## trigonal Cd3ZnTe4 [P3m1, No. 156], V_Zn× defect, relative to the pure elements, supercell of 32 atoms
PET-OMat-S (machine-learned potential) results
formation energy: 2.0 eV